First-principles data

According to r2SCAN meta-GGA, Zr5NbFe4 (P4/mmm) has a magnetic moment of 0.00 μB/atom.
At the r2SCAN meta-GGA level, orthorhombic VCu2O5 (Pnnm) shows a magnetic moment of 0.00 μB/atom.
At the r2SCAN+U level, Na2Cu2Si4O11 (P-1) shows a magnetic moment of 0.00 μB/atom.
At the r2SCAN meta-GGA level, monoclinic IrLaCa2O6 (P21/c) shows a magnetic moment of 0.20 μB/atom.
According to r2SCAN+U, orthorhombic FeSrF5 (Immm) has a magnetic moment of 0.00 μB/atom.
At the r2SCAN+U level, triclinic CoSr2TeO6 (P-1) shows a magnetic moment of 0.00 μB/atom.
According to r2SCAN meta-GGA, V8Mn2Co (C2/m) has a magnetic moment of 0.04 μB/atom.
At the r2SCAN meta-GGA level, monoclinic Zr3HfSc6 (P21/m) shows a magnetic moment of 0.19 μB/atom.
At the r2SCAN meta-GGA level, orthorhombic Mn2ScB4 (Immm) shows a magnetic moment of 0.00 μB/atom.
According to r2SCAN+rVV10, Tl3NpSb2Se6 (C2/m) has a magnetic moment of 0.00 μB/atom.
At the r2SCAN meta-GGA level, Li2NpSe3 (Cmmm) shows a magnetic moment of 0.00 μB/atom.
At the r2SCAN meta-GGA level, tetragonal CdCoY2C (P4/mmm) shows a magnetic moment of 0.00 μB/atom.
At the r2SCAN+rVV10 level, CsCuMnSe2 (Cmme) shows a magnetic moment of 0.00 μB/atom.
According to r2SCAN+U+rVV10, Cs2CaCrBr6 (C2/m) has a magnetic moment of 0.00 μB/atom.
According to r2SCAN meta-GGA, monoclinic Rh2FeSr2 (C2/c) has a magnetic moment of 0.00 μB/atom.
According to r2SCAN meta-GGA, SrPaNb2O8 (I-4) has a magnetic moment of 0.00 μB/atom.